Computed values

Q: What does r²SCAN give for the titanium ruthenium silicide TiRuSi [No. 62]?
A: The phonon band center is 247 cm-1, the θD (from mean phonon frequency) is 475 K, the largest gap in the phonon spectrum is 52 cm-1, the ZPVE is 46.0 meV atom⁻¹ and the specific heat capacity at constant volume cV (T = 298 K) is 0.370 J g⁻¹ K⁻¹.

Q: What does r2SCAN+U give for the bismuth zinc cobalt oxide Bi2ZnCoO6 [No. 146]?
A: The mean phonon frequency ⟨ω⟩ for Bi atoms is 106 cm-1, the mean phonon frequency ⟨ω⟩ for Zn atoms is 173 cm-1, the mean phonon frequency ⟨ω⟩ for Co atoms is 323 cm-1 and the mean phonon frequency ⟨ω⟩ for O atoms is 387 cm-1.

Task: estimate the r2SCAN+U result for NiTe6O13 [R-3].
Answer: mean phonon frequency ⟨ω⟩ for Ni atoms 191 cm-1, mean phonon frequency ⟨ω⟩ for Te atoms 176 cm-1 and mean phonon frequency ⟨ω⟩ for O atoms 407 cm-1

Q: What does r²SCAN give for Sr2MnHfS5 [Cmc21]?
A: The mean phonon frequency ⟨ω⟩ for Sr atoms is 110 cm-1, the mean phonon frequency ⟨ω⟩ for Mn atoms is 165 cm-1, the mean phonon frequency ⟨ω⟩ for Hf atoms is 103 cm-1 and the mean phonon frequency ⟨ω⟩ for S atoms is 232 cm-1.

Task: estimate the r²SCAN result for the copper magnesium oxide CuMgO2 [No. 141].
Answer: mean phonon frequency ⟨ω⟩ for Cu atoms 195 cm-1, mean phonon frequency ⟨ω⟩ for Mg atoms 350 cm-1 and mean phonon frequency ⟨ω⟩ for O atoms 410 cm-1

Task: estimate the r2SCAN+rVV10 result for rock-salt RbI.
Answer: mean phonon frequency ⟨ω⟩ for Rb atoms 69 cm-1 and mean phonon frequency ⟨ω⟩ for I atoms 55 cm-1

Q: What does r2SCAN+rVV10 give for RhS2O6F2 [No. 2]?
A: The mean phonon frequency ⟨ω⟩ for Rh atoms is 186 cm-1, the mean phonon frequency ⟨ω⟩ for S atoms is 678 cm-1, the mean phonon frequency ⟨ω⟩ for O atoms is 521 cm-1 and the mean phonon frequency ⟨ω⟩ for F atoms is 356 cm-1.

Task: estimate the r²SCAN result for β-MgMoO4.
Answer: mean phonon frequency ⟨ω⟩ for Mg atoms 308 cm-1, mean phonon frequency ⟨ω⟩ for Mo atoms 300 cm-1 and mean phonon frequency ⟨ω⟩ for O atoms 447 cm-1

Q: What does r²SCAN give for BaGeOF4 [No. 57]?
A: The mean phonon frequency ⟨ω⟩ for Ba atoms is 99 cm-1, the mean phonon frequency ⟨ω⟩ for Ge atoms is 305 cm-1, the mean phonon frequency ⟨ω⟩ for O atoms is 500 cm-1 and the mean phonon frequency ⟨ω⟩ for F atoms is 311 cm-1.

Task: estimate the r²SCAN result for intermetallic Zr2RuPdBi2 [No. 122].
Answer: mean phonon frequency ⟨ω⟩ for Zr atoms 162 cm-1, mean phonon frequency ⟨ω⟩ for Ru atoms 169 cm-1, mean phonon frequency ⟨ω⟩ for Pd atoms 144 cm-1 and mean phonon frequency ⟨ω⟩ for Bi atoms 108 cm-1

Q: What does r²SCAN give for CaSmCuO3Cl [No. 129]?
A: The mean phonon frequency ⟨ω⟩ for Ca atoms is 184 cm-1, the mean phonon frequency ⟨ω⟩ for Sm atoms is 143 cm-1, the mean phonon frequency ⟨ω⟩ for Cu atoms is 222 cm-1, the mean phonon frequency ⟨ω⟩ for O atoms is 389 cm-1 and the mean phonon frequency ⟨ω⟩ for Cl atoms is 153 cm-1.

Task: estimate the r²SCAN result for L21 Pd2HfAl.
Answer: mean phonon frequency ⟨ω⟩ for Pd atoms 91 cm-1, mean phonon frequency ⟨ω⟩ for Hf atoms 116 cm-1 and mean phonon frequency ⟨ω⟩ for Al atoms 236 cm-1